Simulation summary

| Crystal | Case | Method | Remark | Core-level Ni 2p3/2 binding energy (from the Fermi level, calibrated to one measured line) [eV] |
|---|---|---|---|---|
| bare, unpassivated NiSi(010) (space group No. 62, Pnma setting, b shortest) | surface Ni atom (bonded to 6 Si, and to Hf of the adsorbate; 1.3 Å below the adsorbate-free surface's top heavy atom; one of 2 alike) beside reacted HfI4 (split into HfI2 (on Ni and Si), I (on Ni) and I (on Si)), 0.89 nm⁻² coverage | RPBE ΔSCF on r²SCAN+rVV10 geometries | its lab check passed, but had no case like this; the thin slab distorts; the surface is metastable, as it has a lower form; its calibration, in a metal, may not carry over; other products may be lower | 853.14 |
| uncovered (111) face of nickel | surface Ni atom (bonded to 9 Ni, and to N of the adsorbate; 0.1 Å above the adsorbate-free surface's top heavy atom; one of 2 alike) beside the adsorbed product of the step N2H4 → NHNH2* + H* (N2H4 dissociates at a bond to H), 1.20 nm⁻² coverage | RPBE ΔSCF on r²SCAN+rVV10 geometries | its calibration, in a metal, may not carry over; the product may have lower forms; about the mean of a spin-split line | 852.05 |